Relaxed structures from a DFT study of the reaction O-H* + Si2Cl6 → O-Si(SiCl3)Cl2* + HCl (first ligand exchange; SiCl3 = trichlorosilyl) on GaN(0001), with OH on three in four of the top Ga atoms and H2O on the rest

They can include metastable forms and reference structures, such as a clean host or a free molecule. Learned potentials proposed many of the starting structures, and made any amorphous part.

A slab (Cl6Ga48H24N48O12Si2), relaxed in r2SCAN+rVV10 with the first 57 atoms held:
140
Lattice="11.0056 0 0 -5.5028 9.5311 0 0 0 30" pbc="T T F"
H 1.828 0.011 6
H -0.904 1.588 6.001
H 1.827 3.166 6.001
H 7.331 3.188 6
H 4.599 4.765 6.001
H 7.33 6.343 6
H 1.828 6.365 6.001
H -0.904 7.942 6.001
H 1.828 9.52 6.001
N 7.339 0.003 7.021
N 4.586 1.588 6.954
N 10.085 1.588 7.021
N 1.836 3.18 7.021
N 7.339 3.174 7.02
N -0.917 4.766 6.954
N 4.582 4.765 7.021
N -3.667 6.357 7.02
N 1.836 6.351 7.021
N -0.921 7.942 7.021
N 4.586 7.943 6.954
N -3.667 9.528 7.02
Ga 3.708 0.068 7.604
Ga 0.917 1.588 7.64
Ga 6.341 1.589 7.604
Ga 3.708 3.109 7.604
Ga -1.795 3.245 7.604
Ga 0.839 4.766 7.604
Ga 6.42 4.765 7.64
Ga -1.795 6.286 7.604
Ga 3.708 6.422 7.604
Ga 0.917 7.943 7.64
Ga 6.342 7.943 7.604
Ga 3.708 9.463 7.604
N 3.668 0 9.56
N 9.171 0 9.56
N 0.917 1.589 9.56
N 6.42 1.589 9.56
N -1.834 3.177 9.56
N 3.668 3.177 9.56
N 0.917 4.766 9.56
N 6.42 4.766 9.56
N -1.834 6.354 9.56
N 3.668 6.354 9.56
N -4.586 7.943 9.56
N 0.917 7.943 9.56
Ga 1.834 0 10.198
Ga 7.337 0 10.198
Ga -0.917 1.589 10.198
Ga 4.586 1.589 10.198
Ga 1.834 3.177 10.198
Ga 7.337 3.177 10.198
Ga -0.917 4.766 10.198
Ga 4.586 4.766 10.198
Ga -3.669 6.354 10.198
Ga 1.834 6.354 10.198
Ga -0.917 7.943 10.198
Ga 4.586 7.943 10.198
N 1.824 0.002 12.15
N -0.901 1.597 12.137
N 4.583 1.603 12.146
N 7.341 3.174 12.127
N -0.91 4.768 12.145
N -3.669 6.354 12.142
N -0.921 7.948 12.127
N 4.58 7.929 12.146
N 1.834 9.522 12.116
N 1.84 3.176 12.156
N 4.581 4.772 12.155
N 1.829 6.338 12.151
Ga 3.67 0.007 12.766
Ga 9.172 0.006 12.754
Ga 0.924 1.6 12.816
Ga 6.43 1.578 12.763
Ga -1.833 3.182 12.784
Ga 3.668 3.189 12.824
Ga 0.913 4.75 12.831
Ga 6.423 4.755 12.777
Ga -1.826 6.357 12.779
Ga 3.654 6.353 12.824
Ga 0.914 7.938 12.767
Ga 6.409 7.938 12.783
N 3.667 0.02 14.708
N 9.173 0.013 14.665
N 6.441 1.561 14.69
N -1.837 3.188 14.717
N 6.444 4.751 14.702
N -1.825 6.374 14.72
N 0.9 7.942 14.676
N 0.932 1.598 14.776
N 3.684 3.195 14.799
N 0.906 4.727 14.795
N 3.64 6.362 14.803
N 6.404 7.938 14.755
Ga 1.841 0.007 15.316
Ga 4.616 1.587 15.3
Ga 10.069 1.604 15.346
Ga -3.655 6.346 15.295
Ga -0.904 7.96 15.341
Ga 4.56 7.973 15.348
Ga 1.849 9.502 15.338
Ga 7.345 3.154 15.354
Ga -0.937 4.771 15.415
Ga 4.627 4.787 15.416
Ga 1.772 6.361 15.406
Ga 1.849 3.17 15.499
O -0.81 1.415 17.148
O 7.175 2.701 17.141
O 1.231 6.615 17.131
O 4.939 1.535 17.198
O -1.478 4.862 17.167
O 5.155 4.989 17.153
O 7.355 6.189 17.199
O -1.077 8.294 17.159
O 4.401 8.337 17.231
O 2.037 9.18 17.152
O -3.428 9.274 17.177
H 5.876 1.983 17.347
O 2.02 3.124 17.317
H 3.38 8.615 17.316
H -2.816 5.656 17.422
H 6.472 5.68 17.39
H 1.555 8.346 17.355
H -2.547 8.83 17.407
H 4.766 9.261 17.392
H 4.95 0.617 17.548
H 9.422 1.72 17.64
H -0.627 7.609 17.675
H 7.264 3.404 17.792
H 1.705 6.125 17.831
H -0.854 4.606 17.866
H 4.476 5.094 17.853
H 1.711 0.277 17.959
Si 1.991 3.179 18.924
Cl 2.991 5.316 19.195
Cl 1.073 1.145 19.466
Cl 0.247 4.07 19.709
Cl 4.283 0.444 20.138
Cl 5.611 3.388 20.088
Si 3.786 2.446 20.291
Cl 3.144 2.783 22.196

A slab (Cl6Ga48H24N48O12Si2), relaxed in r2SCAN+rVV10 with the first 57 atoms held:
140
Lattice="11.0056 0 0 -5.5028 9.5311 0 0 0 30" pbc="T T F"
H 1.828 0.011 6
H -0.904 1.588 6.001
H 1.827 3.166 6.001
H 7.331 3.188 6
H 4.599 4.765 6.001
H 7.33 6.343 6
H 1.828 6.365 6.001
H -0.904 7.942 6.001
H 1.828 9.52 6.001
N 7.339 0.003 7.021
N 4.586 1.588 6.954
N 10.085 1.588 7.021
N 1.836 3.18 7.021
N 7.339 3.174 7.02
N -0.917 4.766 6.954
N 4.582 4.765 7.021
N -3.667 6.357 7.02
N 1.836 6.351 7.021
N -0.921 7.942 7.021
N 4.586 7.943 6.954
N -3.667 9.528 7.02
Ga 3.708 0.068 7.604
Ga 0.917 1.588 7.64
Ga 6.341 1.589 7.604
Ga 3.708 3.109 7.604
Ga -1.795 3.245 7.604
Ga 0.839 4.766 7.604
Ga 6.42 4.765 7.64
Ga -1.795 6.286 7.604
Ga 3.708 6.422 7.604
Ga 0.917 7.943 7.64
Ga 6.342 7.943 7.604
Ga 3.708 9.463 7.604
N 3.668 0 9.56
N 9.171 0 9.56
N 0.917 1.589 9.56
N 6.42 1.589 9.56
N -1.834 3.177 9.56
N 3.668 3.177 9.56
N 0.917 4.766 9.56
N 6.42 4.766 9.56
N -1.834 6.354 9.56
N 3.668 6.354 9.56
N -4.586 7.943 9.56
N 0.917 7.943 9.56
Ga 1.834 0 10.198
Ga 7.337 0 10.198
Ga -0.917 1.589 10.198
Ga 4.586 1.589 10.198
Ga 1.834 3.177 10.198
Ga 7.337 3.177 10.198
Ga -0.917 4.766 10.198
Ga 4.586 4.766 10.198
Ga -3.669 6.354 10.198
Ga 1.834 6.354 10.198
Ga -0.917 7.943 10.198
Ga 4.586 7.943 10.198
N -0.902 1.598 12.136
N 4.585 1.603 12.149
N 7.342 3.171 12.127
N -0.902 4.771 12.147
N 7.335 6.351 12.137
N -0.916 7.945 12.123
N 4.577 7.933 12.145
N -3.684 9.53 12.147
N 1.832 9.527 12.123
N 1.834 3.176 12.154
N 4.581 4.774 12.151
N 1.831 6.338 12.158
Ga -1.837 9.53 12.748
Ga 9.172 0.01 12.759
Ga 0.922 1.598 12.814
Ga 6.434 1.584 12.777
Ga -1.83 3.187 12.785
Ga 3.66 3.194 12.808
Ga 0.919 4.749 12.843
Ga 6.424 4.75 12.777
Ga -1.828 6.357 12.773
Ga 3.658 6.356 12.827
Ga 0.918 7.939 12.774
Ga 6.405 7.931 12.781
N 3.66 0.006 14.683
N 9.17 0.023 14.67
N 6.434 1.572 14.725
N -1.83 3.199 14.707
N 6.44 4.741 14.693
N -1.831 6.379 14.707
N 0.906 7.946 14.688
N 6.399 7.924 14.75
N 0.935 1.589 14.777
N 3.668 3.198 14.777
N 0.924 4.721 14.825
N 3.652 6.367 14.807
Ga 4.602 1.588 15.23
Ga 10.068 1.616 15.35
Ga 7.344 6.328 15.3
Ga -0.905 7.954 15.329
Ga -3.666 9.519 15.297
Ga 7.359 3.165 15.408
Ga -0.94 4.778 15.402
Ga 4.63 4.781 15.401
Ga 1.788 6.368 15.419
Ga 4.559 7.985 15.359
Ga 1.849 9.515 15.357
Ga 1.852 3.148 15.511
O 5.144 4.834 17.149
O -0.813 1.528 17.155
O 4.549 1.536 17.174
O 7.628 2.961 17.185
O -1.307 5.114 17.163
O 7.382 6.108 17.195
O 1.356 6.689 17.156
O -1.082 8.301 17.151
O 4.385 8.385 17.232
O -3.454 9.183 17.153
O 2.054 9.238 17.174
H 3.348 8.709 17.306
H 3.682 1.964 17.423
O 2.203 2.874 17.351
H -2.75 5.596 17.38
H 6.561 5.551 17.407
H 1.594 8.393 17.392
H -2.573 8.729 17.373
H 4.78 9.282 17.418
H 4.588 0.611 17.522
H 9.374 1.857 17.566
H 6.824 2.834 17.703
H -0.657 7.599 17.668
H -0.976 4.484 17.818
H 4.468 4.943 17.844
H 1.755 6.132 17.848
H 1.669 0.14 17.959
Si 1.982 3.038 18.971
Cl 2.935 5.14 19.213
Cl 1.066 0.979 19.481
Cl 0.193 3.884 19.641
Cl 5.571 3.259 20.131
Cl 4.268 0.313 20.171
Si 3.763 2.308 20.374
Cl 3.118 2.621 22.277

A slab (Cl6Ga48H24N48O12Si2), relaxed in r2SCAN+rVV10 with the first 57 atoms held:
140
Lattice="11.0056 0 0 -5.5028 9.5311 0 0 0 30" pbc="T T F"
H 1.828 0.011 6
H -0.904 1.588 6.001
H 1.827 3.166 6.001
H 7.331 3.188 6
H 4.599 4.765 6.001
H 7.33 6.343 6
H 1.828 6.365 6.001
H -0.904 7.942 6.001
H 1.828 9.52 6.001
N 7.339 0.003 7.021
N 4.586 1.588 6.954
N 10.085 1.588 7.021
N 1.836 3.18 7.021
N 7.339 3.174 7.02
N -0.917 4.766 6.954
N 4.582 4.765 7.021
N -3.667 6.357 7.02
N 1.836 6.351 7.021
N -0.921 7.942 7.021
N 4.586 7.943 6.954
N -3.667 9.528 7.02
Ga 3.708 0.068 7.604
Ga 0.917 1.588 7.64
Ga 6.341 1.589 7.604
Ga 3.708 3.109 7.604
Ga -1.795 3.245 7.604
Ga 0.839 4.766 7.604
Ga 6.42 4.765 7.64
Ga -1.795 6.286 7.604
Ga 3.708 6.422 7.604
Ga 0.917 7.943 7.64
Ga 6.342 7.943 7.604
Ga 3.708 9.463 7.604
N 3.668 0 9.56
N 9.171 0 9.56
N 0.917 1.589 9.56
N 6.42 1.589 9.56
N -1.834 3.177 9.56
N 3.668 3.177 9.56
N 0.917 4.766 9.56
N 6.42 4.766 9.56
N -1.834 6.354 9.56
N 3.668 6.354 9.56
N -4.586 7.943 9.56
N 0.917 7.943 9.56
Ga 1.834 0 10.198
Ga 7.337 0 10.198
Ga -0.917 1.589 10.198
Ga 4.586 1.589 10.198
Ga 1.834 3.177 10.198
Ga 7.337 3.177 10.198
Ga -0.917 4.766 10.198
Ga 4.586 4.766 10.198
Ga -3.669 6.354 10.198
Ga 1.834 6.354 10.198
Ga -0.917 7.943 10.198
Ga 4.586 7.943 10.198
N -0.913 1.602 12.133
N 1.836 3.172 12.143
N 7.336 3.163 12.144
N -0.917 4.774 12.142
N 4.586 4.77 12.141
N 7.339 6.341 12.133
N 1.828 6.356 12.142
N -0.913 7.942 12.145
N 4.585 7.955 12.136
N -3.667 9.525 12.131
N 1.824 9.527 12.149
N 4.589 1.59 12.153
Ga 9.168 0.021 12.772
Ga 0.918 1.575 12.778
Ga 6.418 1.581 12.823
Ga -1.832 3.191 12.793
Ga 3.672 3.178 12.784
Ga 0.913 4.764 12.788
Ga 6.427 4.753 12.782
Ga -1.837 6.358 12.803
Ga 3.664 6.368 12.765
Ga -4.579 7.931 12.768
Ga 0.914 7.938 12.817
Ga -1.835 9.528 12.791
N 9.179 0.04 14.706
N 0.929 1.566 14.71
N -1.832 3.203 14.729
N 6.42 4.736 14.714
N 0.921 4.753 14.734
N -1.851 6.359 14.746
N 3.676 6.387 14.71
N 6.424 7.918 14.701
N -1.844 9.53 14.725
N 6.412 1.568 14.795
N 3.673 3.197 14.75
N 0.916 7.922 14.77
Ga 1.826 3.161 15.299
Ga 4.598 4.792 15.283
Ga 4.598 7.981 15.266
Ga -0.903 1.624 15.363
Ga 4.563 1.578 15.392
Ga 7.352 3.165 15.399
Ga -0.918 4.78 15.405
Ga 1.847 6.336 15.39
Ga 7.321 6.337 15.383
Ga -0.936 7.946 15.401
Ga -3.671 9.507 15.371
Ga 1.857 9.506 15.405
O 4.238 1.66 17.213
O -0.628 1.811 17.168
O 1.915 2.853 17.216
O 7.58 3.284 17.219
O -0.715 5.112 17.198
O 4.598 5.067 17.201
O 2.186 6.107 17.188
O 6.972 6.234 17.201
O -1.021 8.168 17.219
O 4.669 8.232 17.189
O -3.95 9.365 17.194
O 2.247 9.375 17.203
H 2.76 2.308 17.396
H 3.727 5.529 17.422
H 5.413 5.635 17.396
H 5.527 8.741 17.387
H 3.846 8.753 17.427
H 1.103 2.341 17.471
H 7.422 5.442 17.538
H 4.287 0.766 17.587
H 9.556 2.068 17.609
H 1.435 5.659 17.606
H -0.968 7.3 17.645
H -3.31 8.735 17.558
H 6.885 2.83 17.709
H 1.572 8.881 17.683
H -1.122 4.439 17.756
Cl -1.641 3.376 20.113
Cl 1.046 1.414 20.192
Cl 1.398 4.726 20.236
Si 0.253 3.162 20.851
Si 0.154 3.149 23.176
Cl 10.01 1.587 23.786
Cl -0.66 4.895 23.825
Cl 2.036 2.95 23.92

A slab (Cl6Ga48H24N48O12Si2), relaxed in r2SCAN+rVV10 with the first 57 atoms held:
140
Lattice="11.0056 0 0 -5.5028 9.5311 0 0 0 30" pbc="T T F"
H 1.828 0.011 6
H -0.904 1.588 6.001
H 1.827 3.166 6.001
H 7.331 3.188 6
H 4.599 4.765 6.001
H 7.33 6.343 6
H 1.828 6.365 6.001
H -0.904 7.942 6.001
H 1.828 9.52 6.001
N 7.339 0.003 7.021
N 4.586 1.588 6.954
N 10.085 1.588 7.021
N 1.836 3.18 7.021
N 7.339 3.174 7.02
N -0.917 4.766 6.954
N 4.582 4.765 7.021
N -3.667 6.357 7.02
N 1.836 6.351 7.021
N -0.921 7.942 7.021
N 4.586 7.942 6.954
N -3.667 9.528 7.02
Ga 3.708 0.068 7.604
Ga 0.917 1.588 7.64
Ga 6.341 1.589 7.604
Ga 3.708 3.109 7.604
Ga -1.795 3.245 7.604
Ga 0.839 4.766 7.604
Ga 6.42 4.765 7.64
Ga -1.795 6.286 7.604
Ga 3.708 6.422 7.604
Ga 0.917 7.942 7.64
Ga 6.342 7.943 7.604
Ga 3.708 9.463 7.604
N 3.668 0 9.56
N 9.171 0 9.56
N 0.917 1.588 9.56
N 6.42 1.588 9.56
N -1.834 3.177 9.56
N 3.668 3.177 9.56
N 0.917 4.766 9.56
N 6.42 4.766 9.56
N -1.834 6.354 9.56
N 3.668 6.354 9.56
N -4.586 7.943 9.56
N 0.917 7.943 9.56
Ga 1.834 0 10.198
Ga 7.337 0 10.198
Ga -0.917 1.588 10.198
Ga 4.586 1.588 10.198
Ga 1.834 3.177 10.198
Ga 7.337 3.177 10.198
Ga -0.917 4.766 10.198
Ga 4.586 4.766 10.198
Ga -3.668 6.354 10.198
Ga 1.834 6.354 10.198
Ga -0.917 7.943 10.198
Ga 4.586 7.943 10.198
N -0.913 1.602 12.134
N 1.835 3.172 12.143
N 7.336 3.163 12.143
N -0.917 4.774 12.141
N 4.586 4.77 12.141
N 7.338 6.341 12.133
N 1.829 6.356 12.141
N -0.913 7.942 12.145
N 4.585 7.955 12.136
N -3.667 9.526 12.131
N 1.825 9.527 12.149
N 4.589 1.591 12.153
Ga 9.168 0.021 12.773
Ga 0.918 1.576 12.781
Ga 6.419 1.581 12.823
Ga -1.832 3.191 12.793
Ga 3.671 3.178 12.783
Ga 0.913 4.763 12.787
Ga 6.427 4.752 12.782
Ga -1.837 6.357 12.802
Ga 3.665 6.368 12.765
Ga -4.579 7.932 12.769
Ga 0.915 7.938 12.816
Ga -1.836 9.529 12.79
N 3.658 0 14.723
N 9.179 0.04 14.708
N 0.929 1.566 14.714
N -1.831 3.203 14.728
N 3.67 3.198 14.748
N 6.421 4.734 14.714
N 0.92 4.752 14.734
N -1.852 6.359 14.743
N 3.677 6.387 14.709
N 6.425 7.919 14.703
N 6.413 1.567 14.795
N 0.919 7.921 14.767
Ga 1.825 3.162 15.304
Ga 4.599 4.791 15.282
Ga 4.598 7.981 15.268
Ga -0.902 1.624 15.366
Ga 4.562 1.58 15.387
Ga 7.354 3.163 15.402
Ga -0.92 4.781 15.403
Ga 1.849 6.334 15.387
Ga 7.321 6.336 15.381
Ga -0.935 7.947 15.392
Ga -3.67 9.507 15.377
Ga 1.856 9.504 15.407
O 4.237 1.681 17.203
O -0.645 1.823 17.174
O 1.902 2.86 17.226
O 7.599 3.273 17.22
O -0.732 5.115 17.2
O 4.603 5.06 17.199
O 2.197 6.09 17.182
O 6.969 6.225 17.198
O -1.016 8.15 17.21
O 4.661 8.231 17.191
O -3.955 9.379 17.199
O 2.247 9.371 17.204
H 2.744 2.315 17.402
H 3.73 5.521 17.42
H 5.418 5.627 17.393
H 3.833 8.748 17.426
H 5.515 8.744 17.394
H 1.089 2.351 17.482
H 7.433 5.441 17.535
H 4.301 0.8 17.603
H 9.524 2.071 17.594
H 1.439 5.663 17.608
H -0.979 7.268 17.61
H -3.314 8.76 17.581
H 6.898 2.834 17.716
H -1.098 4.411 17.746
H 1.57 8.888 17.697
Cl -2.471 7.122 20.038
Cl 0.86 7.364 19.963
Cl 4.499 0.571 20.315
Si -0.856 8.122 20.764
Si -0.774 7.862 23.074
Cl -0.604 5.883 23.512
Cl 0.834 8.868 23.808
Cl -2.479 8.603 23.896

A slab (Cl5Ga48H23N48O12Si2), relaxed in r2SCAN+rVV10 with the first 57 atoms held:
138
Lattice="11.0056 0 0 -5.5028 9.5311 0 0 0 30" pbc="T T F"
H 1.828 0.011 6
H -0.904 1.588 6.001
H 1.827 3.166 6.001
H 7.331 3.188 6
H 4.599 4.765 6.001
H 7.33 6.343 6
H 1.828 6.365 6.001
H -0.904 7.942 6.001
H 1.828 9.52 6.001
N 7.339 0.003 7.021
N 4.586 1.588 6.954
N 10.085 1.588 7.021
N 1.836 3.18 7.021
N 7.339 3.174 7.02
N -0.917 4.766 6.954
N 4.582 4.765 7.021
N -3.667 6.357 7.02
N 1.836 6.351 7.021
N -0.921 7.942 7.021
N 4.586 7.943 6.954
N -3.667 9.528 7.02
Ga 3.708 0.068 7.604
Ga 0.917 1.588 7.64
Ga 6.341 1.589 7.604
Ga 3.708 3.109 7.604
Ga -1.795 3.245 7.604
Ga 0.839 4.766 7.604
Ga 6.42 4.765 7.64
Ga -1.795 6.286 7.604
Ga 3.708 6.422 7.604
Ga 0.917 7.943 7.64
Ga 6.342 7.943 7.604
Ga 3.708 9.463 7.604
N 3.668 0 9.56
N 9.171 0 9.56
N 0.917 1.589 9.56
N 6.42 1.589 9.56
N -1.834 3.177 9.56
N 3.668 3.177 9.56
N 0.917 4.766 9.56
N 6.42 4.766 9.56
N -1.834 6.354 9.56
N 3.668 6.354 9.56
N -4.586 7.943 9.56
N 0.917 7.943 9.56
Ga 1.834 0 10.198
Ga 7.337 0 10.198
Ga -0.917 1.589 10.198
Ga 4.586 1.589 10.198
Ga 1.834 3.177 10.198
Ga 7.337 3.177 10.198
Ga -0.917 4.766 10.198
Ga 4.586 4.766 10.198
Ga -3.669 6.354 10.198
Ga 1.834 6.354 10.198
Ga -0.917 7.943 10.198
Ga 4.586 7.943 10.198
N -0.909 1.597 12.132
N 1.838 3.173 12.145
N 7.335 3.164 12.141
N -0.912 4.781 12.13
N 7.331 6.339 12.133
N 1.833 6.36 12.136
N 4.588 7.949 12.134
N -0.915 7.95 12.147
N -3.663 9.526 12.138
N 1.821 9.526 12.144
N 4.584 1.595 12.163
N 4.582 4.756 12.152
Ga 3.668 0.003 12.81
Ga 9.163 0.011 12.756
Ga 0.926 1.58 12.784
Ga 6.417 1.58 12.817
Ga -1.827 3.197 12.763
Ga 3.66 3.172 12.823
Ga 6.424 4.75 12.787
Ga 0.919 4.768 12.784
Ga -1.84 6.362 12.787
Ga 3.668 6.361 12.766
Ga -4.578 7.934 12.774
Ga 0.914 7.936 12.815
N 9.169 0.024 14.692
N 0.925 1.57 14.721
N -1.81 3.212 14.691
N 6.424 4.725 14.728
N 0.925 4.771 14.711
N -1.859 6.37 14.719
N 3.686 6.375 14.706
N 6.426 7.921 14.709
N 3.658 0.014 14.76
N 6.42 1.566 14.781
N 3.65 3.18 14.819
N 0.917 7.922 14.764
Ga -0.915 1.608 15.256
Ga 4.597 4.782 15.309
Ga 4.597 7.968 15.269
Ga 4.586 1.573 15.422
Ga 1.786 3.182 15.4
Ga 7.375 3.156 15.371
Ga -0.909 4.811 15.365
Ga 1.852 6.334 15.388
Ga 7.332 6.335 15.374
Ga -0.934 7.946 15.401
Ga -3.677 9.514 15.394
Ga 1.847 9.501 15.408
O -0.964 1.806 17.174
O 7.826 3.091 17.151
O 1.269 3.198 17.182
O 4.708 5.064 17.215
O -0.879 5.178 17.163
O 2.312 6.171 17.166
O 7.012 6.245 17.193
O -1.03 8.017 17.216
O 4.631 8.241 17.181
O 2.251 9.348 17.197
O -4.024 9.46 17.204
O 4.599 1.562 17.263
H -0.13 2.33 17.385
H 9.184 2.348 17.353
H 5.575 5.58 17.399
H 3.777 8.74 17.402
H 5.468 8.773 17.391
H 3.879 5.574 17.457
H -0.974 7.093 17.52
H -0.302 4.564 17.634
H -3.303 5.729 17.635
H -3.439 8.824 17.643
H 1.608 5.79 17.702
H 1.63 8.789 17.683
H 1.885 2.783 17.803
H 7.159 2.765 17.77
Si 4.576 1.361 18.828
Cl 2.932 2.299 19.679
Cl 6.204 2.303 19.702
Cl 0.753 7.693 19.768
Cl -2.612 7.711 19.864
Si -0.925 8.857 20.004
Cl -0.863 9.477 21.958

A slab (Cl5Ga48H23N48O12Si2), relaxed in r2SCAN+rVV10 with the first 57 atoms held:
138
Lattice="11.0056 0 0 -5.5028 9.5311 0 0 0 30" pbc="T T F"
H 1.828 0.011 6
H -0.904 1.588 6.001
H 1.827 3.166 6.001
H 7.331 3.188 6
H 4.599 4.765 6.001
H 7.33 6.343 6
H 1.828 6.365 6.001
H -0.904 7.942 6.001
H 1.828 9.52 6.001
N 7.339 0.003 7.021
N 4.586 1.588 6.954
N 10.085 1.588 7.021
N 1.836 3.18 7.021
N 7.339 3.174 7.02
N -0.917 4.766 6.954
N 4.582 4.765 7.021
N -3.667 6.357 7.02
N 1.836 6.351 7.021
N -0.921 7.942 7.021
N 4.586 7.943 6.954
N -3.667 9.528 7.02
Ga 3.708 0.068 7.604
Ga 0.917 1.588 7.64
Ga 6.341 1.589 7.604
Ga 3.708 3.109 7.604
Ga -1.795 3.245 7.604
Ga 0.839 4.766 7.604
Ga 6.42 4.765 7.64
Ga -1.795 6.286 7.604
Ga 3.708 6.422 7.604
Ga 0.917 7.943 7.64
Ga 6.342 7.943 7.604
Ga 3.708 9.463 7.604
N 3.668 0 9.56
N 9.171 0 9.56
N 0.917 1.589 9.56
N 6.42 1.589 9.56
N -1.834 3.177 9.56
N 3.668 3.177 9.56
N 0.917 4.766 9.56
N 6.42 4.766 9.56
N -1.834 6.354 9.56
N 3.668 6.354 9.56
N -4.586 7.943 9.56
N 0.917 7.943 9.56
Ga 1.834 0 10.198
Ga 7.337 0 10.198
Ga -0.917 1.589 10.198
Ga 4.586 1.589 10.198
Ga 1.834 3.177 10.198
Ga 7.337 3.177 10.198
Ga -0.917 4.766 10.198
Ga 4.586 4.766 10.198
Ga -3.669 6.354 10.198
Ga 1.834 6.354 10.198
Ga -0.917 7.943 10.198
Ga 4.586 7.943 10.198
N -0.916 1.606 12.136
N 1.84 3.176 12.142
N 7.333 3.163 12.146
N -0.919 4.766 12.146
N 4.591 4.771 12.144
N 7.338 6.339 12.134
N 1.828 6.354 12.142
N -0.911 7.942 12.143
N 4.581 7.955 12.133
N -3.666 9.528 12.125
N 4.589 1.591 12.152
N 1.825 9.526 12.151
Ga 9.169 0.022 12.773
Ga 0.92 1.579 12.771
Ga 6.417 1.58 12.823
Ga 3.675 3.18 12.786
Ga 9.163 3.188 12.806
Ga 0.912 4.763 12.792
Ga 6.429 4.751 12.791
Ga -1.834 6.356 12.794
Ga 3.664 6.367 12.767
Ga -4.581 7.936 12.757
Ga 0.915 7.936 12.817
Ga -1.836 9.528 12.788
N 9.182 0.04 14.71
N 0.932 1.574 14.696
N 0.916 4.749 14.741
N 6.43 4.735 14.733
N -1.843 6.356 14.732
N 3.676 6.385 14.71
N 6.422 7.928 14.68
N -1.847 9.529 14.719
N 6.412 1.565 14.794
N 3.682 3.203 14.751
N 9.149 3.195 14.757
N 0.918 7.918 14.77
Ga 1.836 3.162 15.299
Ga 4.603 4.797 15.297
Ga 4.602 7.977 15.264
Ga -0.897 1.62 15.357
Ga 4.562 1.576 15.392
Ga 7.329 3.156 15.427
Ga -0.927 4.78 15.407
Ga 1.848 6.332 15.4
Ga 7.336 6.353 15.352
Ga -0.937 7.945 15.389
Ga -3.676 9.513 15.367
Ga 1.855 9.502 15.399
O -0.517 1.932 17.125
O 4.214 1.642 17.2
O 1.908 2.871 17.207
O -0.857 5.118 17.206
O 4.691 5.099 17.202
O 2.237 6.108 17.185
O 6.95 6.384 17.151
O -1.066 8.145 17.201
O 4.681 8.234 17.179
O -3.972 9.396 17.189
O 2.291 9.378 17.181
O 7.267 3.137 17.277
H 1.084 2.345 17.434
H 2.747 2.328 17.398
H 5.523 5.669 17.373
H 3.844 8.73 17.426
H 5.548 8.743 17.374
H 3.838 5.555 17.463
H 4.238 0.747 17.576
H -0.964 7.289 17.642
H -3.351 8.75 17.558
H -0.803 4.301 17.716
H 1.494 5.72 17.665
H -3.398 5.936 17.7
H 1.595 9.029 17.75
H 9.81 1.737 17.785
Si 7.216 3.036 18.853
Cl 8.645 1.743 19.644
Cl 7.698 4.849 19.735
Cl 3.644 3.395 19.933
Cl 5.014 0.335 19.968
Si 5.376 2.344 20.144
Cl 6.003 2.638 22.069
